Computed values

r²SCAN+rVV10 gives monoclinic ordered Cs0.5Li0.5GaTeS (space group C2/m) a net magnetic moment of 0.00 μB/atom.

DFT (r2SCAN) predicts that BeGaAlSiN4 (space group I-4) has a net magnetic moment of 0.00 μB/atom.

r²SCAN+U+rVV10 gives tetragonal copper mercury oxide Cu2HgO4 (space group I4_1/a) a net magnetic moment of 0.00 μB/atom.

DFT (PBEsol) predicts that tetragonal intermetallic ThPt12 (space group I4/mmm) has a net magnetic moment of 0.00 μB/atom.

r²SCAN+rVV10 predicts that orthorhombic ordered Sr0.5Ca0.5NiBN (space group Pmma) has a net magnetic moment of 0.00 μB/atom.

r²SCAN+rVV10 gives In6AsP5 (space group P3m1) a net magnetic moment of 0.00 μB/atom.

DFT (r2SCAN) predicts that monoclinic rubidium hafnium sulfide RbHf2S4 (space group P2_1/m) has a net magnetic moment of 0.00 μB/atom.

DFT (r2SCAN) predicts that monoclinic intermetallic Cu3AuZn2 (space group C2/m) has a net magnetic moment of 0.00 μB/atom.

r²SCAN+U predicts that monoclinic WAs2O7 (space group C2) has a net magnetic moment of 0.00 μB/atom.

DFT (r2SCAN) predicts that hexagonal CaLu3CuAu3Si4 (space group P6_3/mmc) has a net magnetic moment of 0.00 μB/atom.

r²SCAN+rVV10 predicts that cubic La3CTe (space group Pm-3m) has a net magnetic moment of 0.00 μB/atom.

DFT (r2SCAN) predicts that RbScHf3N5 (space group R3m) has a net magnetic moment of 0.00 μB/atom.